formula & symmetry & functional & elongation of the equilibrium crystal habit & flatness of the Wulff construction & percentage of total facet area from the dominant form in the equilibrium morphology [%] & area-weighted mean surface energy from the Wulff construction [J m⁻²] & formation energy of a 5-nanometer particle [eV/atom] & Wadell sphericity of the Wulff polyhedron \\
\hline
NbYGe & P4/nmm, #129 & DFT-r2SCAN & 1 & 1.64 & 35.5 & 1.45 & -0.499 & 0.90 \\